Simulation summary

| Formula | Space group | System | Method | Remark | Result |
|---|---|---|---|---|---|
| NiS$_{6}$F$_{2}$ | C2/m | 2D sheet, 2L | r²SCAN+rVV10 | not the ground state; doubtful: the k-points may have missed a band edge, or a crossing of bands | electron affinity (EA) 4.57 eV |
| Cu$_{4}$Al$_{3}$ | R$\bar{3}$ | neutral antisite aluminum on the copper sublattice (Al$_{Cu}$) (next to 6 Al and 8 Cu), periodic cell with 28 atoms | r²SCAN | - | DOS near E$_{F}$ (about ±0.4 eV) 0.234 states/eV per atom |
| NbW2Ge2Si4 | I4mm | (110) surface, 9.2 Å film | r²SCAN+SOC | doubtful: it includes the strain energy of another functional's geometry | surface energy σ 2.10 J/m² |
| ordered Al$_{0.125}$In$_{0.125}$Ga$_{0.75}$As$_{0.25}$Sb$_{0.75}$ | Cm | - | PET-MAD-S 1.6 (machine-learned potential) | - | longitudinal sound speed in the polycrystalline material 4.124 km/s; polycrystalline transverse sound velocity 2.353 km/s; elastic-constant Debye temperature T$_{D}$ 255.8 K |
| NbAu$_{2}$ | I4/mmm | neutral gold vacancy defect (Vac$_{Au}$), Nb-rich case, periodic cell with 27 atoms | r²SCAN | - | ΔE$_{f}$ 1.41 eV |
| VNbMo2O10 | P4mm | neutral O interstitial, 28-atom cell | HSE | - | DOS near E$_{F}$ (about ±0.4 eV) 0.000 states/eV per atom; total spin magnetic moment of the cell 2 μ_B; highest spin moment of any atom 0.767 μ_B |
| (110) Rh$_{5}$CuAl$_{4}$ surface | P4/mmm | d$_{slab}$ = 8.4 Å | GGA-PBEsol | - | surface energy σ 2.23 J/m² |
| ordered Nb$_{2}$Se$_{0.25}$S$_{0.75}$ | I4mm | - | rVV10 | - | DOS near E$_{F}$ (about ±0.4 eV) 0.642 states/eV per atom; VRH shear modulus G 50.85 GPa; polycrystalline Young's modulus (Hill) 126.8 GPa; ΔH$_{mix}$ relative to Nb$_{2}$Se (P4/nmm) and Nb$_{2}$S (P4/nmm) 2.129 meV atom⁻¹; Poisson's ratio from the Hill-averaged bulk and shear moduli 0.247 |
| Y$_{2}$Au$_{2}$Zn$_{3}$ | C2/m | - | HSE | - | calculated energy gap 0.00 eV |
| CoS2O6F2 | P-3 | neutral S interstitial, 33-atom cell | r²SCAN+rVV10 | - | largest host-atom relaxation distance 1.755 Å |
| K2RuF2Cl4 | #12 | neutral missing ruthenium atom, 36-atom supercell, elemental reference states | GGA-PBEsol | - | ΔE$_{f}$ 6.40 eV |
| MgIn$_{2}$As$_{2}$ | P6$_{3}$/mmc | - | GGA-PBEsol | - | lowest q = 0 optical phonon frequency ν$_{opt}$ (minus sign if imaginary) 28.09 cm^-1 |
| TiSi$_{4}$TaC$_{6}$ | P3m1 | neutral carbon vacancy defect (Vac$_{C}$) (site 4 of 6), periodic cell with 48 atoms | GGA-PBEsol | - | DOS near E$_{F}$ (about ±0.4 eV) 0.225 states/eV per atom |
| (100) Y$_{2}$HfRh$_{2}$ surface | P4/mbm | d$_{slab}$ = 13.9 Å | r²SCAN | - | surface energy σ 1.84 J/m² |
| (10$\bar{1}$0) MgGdAg surface | P$\bar{6}$2m | d$_{slab}$ = 6.6 Å | PBEsol+SOC | not the ground state; doubtful: the cell's symmetry or starting geometry may have kept it from a lower structure | surface energy σ 1.51 J/m² |
| (001) Ti$_{5}$NbAl$_{6}$ surface | Immm | d$_{slab}$ = 5.9 Å | r²SCAN | - | vacuum work function 4.09 eV |